{"formula": "YNi4Ga", "sg": "Cmmm", "xc": "PET-OMat-S (machine-learned potential)", "softest optical mode frequency at q = 0 (negative if unstable) [cm⁻¹]": 106.3}
{"formula": "Pb3MgSe2Te2", "sg": "R3m", "xc": "r2SCAN meta-GGA", "CBM effective mass [m0]": 0.24}
{"formula": "KNaMgTe2", "sg": "I-4m2", "xc": "vdW-DF3-opt1", "volume [Å³ per atom]": 32.7}
{"formula": "GaAlP2", "sg": "R3m", "case": "-0.75% biaxial strain in the (0001) plane", "xc": "r2SCAN meta-GGA", "remark": "without LO-TO splitting", "highest Γ-point phonon frequency [cm⁻¹]": 450}
{"formula": "ZnRhCuSi", "sg": "F-43m", "xc": "HSE06 hybrid DFT", "calculated E_gap [eV]": 0.00}
{"formula": "HfPdAgGa", "sg": "F-43m", "xc": "r2SCAN meta-GGA", "calculated E_gap [eV]": 0.00}
{"formula": "Rh2IrCu3", "sg": "Amm2", "xc": "PET-OMAD-S (machine-learned potential)", "volume [Å³ per atom]": 12.6}
{"formula": "Cu4Si", "sg": "I4/m", "xc": "DFT-LDA", "softest optical mode frequency at q = 0 (negative if unstable) [cm⁻¹]": 149.4}
{"formula": "BaAgP", "sg": "P-6m2", "case": "-1.5% uniaxial deformation along [0001]", "xc": "TASK", "calculated E_gap [eV]": 0.82}
{"formula": "MgSe", "sg": "P42/mnm", "case": "under biaxial strain of +0.8% in the (100) plane", "xc": "r2SCAN meta-GGA", "static dielectric constant": 6.6}
{"formula": "YSc2GaN4", "sg": "Pm", "case": "cell parameters taken from YIn2GaN4", "xc": "DFT (PBEsol)", "calculated smallest valence-to-conduction band gap at the same k-point [eV]": 2.442}
{"formula": "Be2Hg2STe3", "sg": "Pmm2", "case": "-3% (001) biaxial strain, out-of-plane dimension fixed", "xc": "HSE06 hybrid DFT", "average nearest-neighbour interatomic distance [Å]": 2.459, "smallest first-neighbour distance of mercury [Å]": 2.537, "distance from mercury to the furthest atom in its first coordination sphere [Å]": 2.750}
{"formula": "Ca2NiAuIn4", "sg": "Amm2", "xc": "HSE06 hybrid DFT", "remark": "without LO-TO splitting", "highest Γ-point phonon frequency [cm⁻¹]": 193}
{"formula": "coloradoite (HgTe)", "case": "under biaxial strain of +0.5% in the (110) plane", "xc": "PET-OMat-S (machine-learned potential)", "E(ε) − E(0) [meV per atom]": 0.458, "mean in-plane stress (negative in compression) [GPa]": 0.382}
{"formula": "Ni4BP", "sg": "P4/mmm", "xc": "DFT (PBEsol)", "intrinsic resistivity at 300 K [μΩ cm]": 9.3}
{"formula": "Sc2CS", "sg": "R3m", "xc": "DFT (PBEsol)", "second-order elastic constant C44 [GPa]": 70.16, "Poisson's ratio (Voigt–Reuss–Hill average)": 0.240, "polycrystalline longitudinal sound velocity [km/s]": 8.070, "transverse elastic wave velocity in the polycrystal [km/s]": 4.720, "ΘD (elastic) [K]": 633.3}